[PBEsol] PbLaPSe (space group R3m): incompressibility = 55 GPa
[PET-OMat-S (machine-learned potential)] Ti₅W (space group Amm2): incompressibility = 120 GPa
[PBEsol] Ta3V4 (space group I4/mmm): incompressibility = 200 GPa
[SevenNet-l3i5 (machine-learned potential)] Sn₂Ge₂Si₃ (space group R3m): incompressibility = 62 GPa
[PBEsol] Zr₃Se (space group Cmcm): incompressibility = 122 GPa
[PBEsol] AgGaClBr₃ (space group P1): incompressibility = 7 GPa
[r2SCAN] MnFe₈Co₃Pd₄ (space group P4mm): incompressibility = 174 GPa
[PET-OMat-S (machine-learned potential)] Nb₄Zn₃ (space group P6/mmm): incompressibility = 144 GPa
[PBEsol] BaZrN₂ (space group R3̄m): incompressibility = 150 GPa
[MACE-MPA-0 (machine-learned potential)] Pb₅MgSe₃Te₃ (space group P3m1): incompressibility = 43 GPa
[PET-OMat-S (machine-learned potential)] In₂B₂Al₃Sb₇ (space group R3m): incompressibility = 50 GPa
[PET-OMat-S (machine-learned potential)] Hg₆S₅Te (space group R3): incompressibility = 44 GPa
[MACE-MPA-0 (machine-learned potential)] CoNi₂Cu₂ (space group Imm2): incompressibility = 166 GPa
[PBEsol] Sc₃SnP₂ (space group P6₃/mmc): incompressibility = 87 GPa
[SevenNet-l3i5 (machine-learned potential)] LaCoRhPt₃ (space group Imma) (remark: not the ground state): incompressibility = 170 GPa
[MACE-MPA-0 (machine-learned potential)] Fe₂Co₅Zn (space group I4/mmm): incompressibility = 186 GPa
[r2SCAN] K2InBiI6 (space group R3): incompressibility = 13 GPa
[MACE-MPA-0 (machine-learned potential)] V₂Mn₃Au (space group P6₃/mmc), in the unit cell of Nb₂Mn₃Au: incompressibility = 64 GPa
[SevenNet-l3i5 (machine-learned potential)] ordered Ba₀.₅Ca₀.₅HfO₃ (space group Pmm2): incompressibility = 145 GPa
[PET-OMat-S (machine-learned potential)] FeIrPdMn (space group I-4m2): incompressibility = 101 GPa
[MACE-MPA-0 (machine-learned potential)] LaPtGaSi (space group Cmcm): incompressibility = 93 GPa
[rVV10] cubic palladium diselenide: incompressibility = 83 GPa
[PBEsol] V₂FeIr₉ (space group P4/mmm) (remark: not the ground state): incompressibility = 341 GPa
[rev-vdW-DF2] ordered GaTe₀.₅Se₀.₅ (space group P6₃mc): incompressibility = 27 GPa
[SevenNet-0 (machine-learned potential)] Ca₂N₂S (space group C2/c) (remark: doubtful): incompressibility = 71 GPa
[MACE-MPA-0 (machine-learned potential)] VRuPdSi3 (space group Pmm2): incompressibility = 152 GPa
[MACE-MPA-0 (machine-learned potential)] Pd7In (space group I4/mmm): incompressibility = 140 GPa
[r2SCAN] Cu₅PdNi₂ (space group I4/mmm): incompressibility = 181 GPa
[r2SCAN] Ba₂CdSe₂F₂ (space group P4̄m2): incompressibility = 49 GPa
[PBEsol] Y₄Ni₄Ga (space group C2/m): incompressibility = 93 GPa
[PET-OMat-S (machine-learned potential)] GdCoGe3 (space group Cmmm): incompressibility = 88 GPa
[PBEsol] HgSbP (space group R3m): incompressibility = 26 GPa